First-principles data

With B3LYP-D4/C-PCM with no outer waters, we obtain for the [Hf(SO3)(OH)2(H2O)3] species in an aqueous medium (pentagonal bipyramidal, singlet, ligand bound by 2 O; ligand, in any protonation state: sulfite) a bond length from Hf to the ligand's O of 2.193 Å, a shortest bond length from Hf to hydroxide of 1.999 Å, a longest bond length from Hf to hydroxide of 2.045 Å, a shortest bond length from Hf to water of 2.269 Å and a longest bond length from Hf to water of 2.326 Å.